Computed values

According to HSE06 hybrid DFT, BeRb2Se2 (space group Ibam, #72) has a computed band gap of 3.48 eV.
According to HSE06 hybrid DFT, Hg2Sb4O5Br4 (space group P21/c, #14) has a computed band gap of 3.34 eV.
According to HSE06 hybrid DFT, ScTaO4 (scandium orthotantalate) (space group C2/m, #12) has a computed band gap of 5.26 eV.
According to HSE06 hybrid DFT, GaRbBr3 (space group P21/c, #14) has a computed band gap of 4.35 eV.